- PdCrSbO6 (space group P4_2nm): r²SCAN+U net magnetization 0.00 μ_B/atom